formula; space group; case; functional; remark; result
Sr3InO; Pmma; neutral Sr vacancy (9-fold site), 30-atom cell, from the pure elements; DFT (r2SCAN); -; formation energy E_f 2.33 eV
(100)-oriented Mg8Pd2Sn3 surface; Cmmm; 4.3-Å-thick slab; DFT (r2SCAN); -; E_surf 0.56 J/m²
Mg14NbBi; P-6m2; -; DFT (PBEsol); -; mean density of states in a window of roughly ±0.4 eV centred on EF 0.504 states/eV per atom
Ni2Fe2Co3; Cm; -; DFT (PBEsol); -; net spin moment 1.53 μB/atom
(11-20)-oriented Al2PSb surface; R3m; 10.3-Å-thick slab; DFT-LDA; -; calculated Eg (direct) 0.881 eV
Cu2CdGeS3Te; Cm; P(S) (site 1 of 2), on 1 of 12 sublattice sites; DFT (r2SCAN); -; substitution energy E_sub 1.18 eV
Ta2Ru3; I4/mmm; V(Ta)⁰, 25-atom supercell; DFT (r2SCAN); doubtful: the average over energy may be far from the value at the Fermi level itself, and can even change the other way; mean density of states in a window of roughly ±0.4 eV centred on EF 0.613 states/eV per atom
MgGa2HfO6; R3; Cu(i)⁰, 40-atom simulation cell, with respect to the elemental phases; SevenNet-0 (machine-learned potential); -; formation energy E_f 3.79 eV
TiNb3Al12; Im-3m; -; vdW-DF; doubtful: it includes the strain energy of another functional's geometry; mixing energy relative to TiAl3 and NbAl3 in the Pm-3m structure -1.792 meV/atom
Zn2VO4; Fd-3m; -; DFT (PBEsol); -; E_form -1.81 eV/atom
CuIrGeS4; Imma; -; r2SCAN+D3(BJ)-ATM; -; "calculated largest gap near EF 0.771 eV; calculated electronic gap between occupied and empty levels 0.771 eV"
LaPtAs; I41md; -; WC; doubtful: it includes the strain energy of another functional's geometry; E_form -1.25 eV/atom
ZnPb2SnSe2S2; P21/m; -; AM05; -; hole eff. mass (directional harmonic avg.) 0.186 m0
Hf2ZrTiS8; P3m1; V(S)⁰ (site 8 of 8), 36-atom simulation cell, with respect to the elemental phases; r2SCAN+D3(BJ); -; formation energy E_f 4.48 eV
Co4Ga3Al; P4/mmm; (110) surface, 4.0 Å film; SevenNet-0 (machine-learned potential); -; E_surf 1.66 J/m²
Nb2CuAl3; R-3m; -; DFT (r2SCAN); -; "a-axis length 5.128 Å; unit-cell edge length c 11.91 Å"
LiIO3; P63; (10-10) surface, 4.7 Å film; DFT (PBEsol); -; CBM depth below vacuum 1.86 eV
CdIn4Sn4; Cm; -; DFT-LDA; -; mean density of states in a window of roughly ±0.4 eV centred on EF 0.477 states/eV per atom
LaCoAs2; P4/nmm; -; hybrid DFT (HSE06); -; calculated energy gap 0.00 eV
IrPt3; Pm-3m; Ir(Pt)⁰, 32-atom supercell; DFT (r2SCAN); -; mean density of states in a window of roughly ±0.4 eV centred on EF 1.337 states/eV per atom
(11-20)-oriented VMoN2 surface; P-6m2; 4.2-Å-thick slab; PBEsol+DMFT; -; "largest local d moment surviving at long times in the paramagnet 0.324 Bohr magnetons; largest unscreened (instantaneous) d-shell local moment 1.776 Bohr magnetons; quasiparticle mass enhancement 1.288"
BaBi3; Pm-3m; (311) surface, 6.1 Å film; r2SCAN+SOC; -; work function φ 3.31 eV
PdNi3Au3In3; P3m1; V(Au)⁰ (next to 3 Au, 3 In and 5 Ni), 30-atom simulation cell, with respect to the elemental phases; DFT (r2SCAN); -; formation energy E_f 1.68 eV
(100)-oriented Ag8Al surface; I4/mmm; 12.8-Å-thick slab; HISS; doubtful; work function φ 4.04 eV
Li3As (trilithium arsenide); P63/mmc; (0001)-oriented surface, 11.7-Å-thick slab; rev-vdW-DF2; -; CBM depth below vacuum 2.07 eV
(11-20)-oriented Ti2PdN surface; R-3m; 5.9-Å-thick slab; r2SCAN+D3(BJ); -; E_surf 2.62 J/m²
(110)-oriented RhPt3 surface; P4/mmm; 7.8-Å-thick slab; DFT (PBEsol); -; work function φ 5.60 eV
Mn3CrAl4B4; Cm; -; DFT (PBEsol); -; "mean density of states in a window of roughly ±0.4 eV centred on EF 0.536 states/eV per atom; mixing energy relative to MnAlB and CrAlB in the Cmmm structure 2.730 meV/atom"
CsHgAlF6; P312; V(F)⁰, 27-atom simulation cell, with respect to the elemental phases; DFT (r2SCAN); -; formation energy E_f 3.83 eV
(001)-oriented TaPd3 surface; Pmmn; 9.7-Å-thick slab; DFT (PBEsol); -; work function φ 4.93 eV
RuAgBi2O6; R3; F(i)⁰, 30-atom supercell; r2SCAN+D3(BJ); -; calculated electronic gap between occupied and empty levels 0.000 eV
(100)-oriented FeNi5Ga2 surface; I4/mmm; 3.7-Å-thick slab; DFT (r2SCAN); -; work function φ 4.54 eV